| crystal | case | method | remark | result |
|---|---|---|---|---|
| InGaZnO4 in non-crystalline form | reaction Ga-O + NH3 → Ga-NH2 + H-O of one molecule with one Ga-O bond, reacted structure, one 1.84 Å bond chosen as representative, attacked Ga (4 O), leaving O (2 Ga, 1 Zn, at 118° and 122° to the bond) | r2SCAN+rVV10 | a learned potential made the glass; other bonds change too; the attacked bond doesn't fully break | partial charge of the attacked gallium from Bader analysis 1.89 e; AIM charge on the departing oxygen atom -1.28 e; QTAIM charge of the molecule's N atom -1.44 e; net Bader charge on the transferring H 0.63 e |
| Ga2O3 in non-crystalline form | reaction Ga-O + HF → Ga-F + H-O of one molecule with one Ga-O bond, product structure, from one representative bond of length 1.84 Å between the attacked Ga (bound to 5 O) and the departing O (bound to 3 Ga, at 99° and 129° to the bond) | r2SCAN+rVV10 | a learned potential made the glass; other bonds change too; the attacked bond doesn't fully break | partial charge of the attacked gallium from Bader analysis 2.00 e; AIM charge on the departing oxygen atom -1.28 e; QTAIM charge of the molecule's F atom -0.77 e; net Bader charge on the transferring H 0.62 e |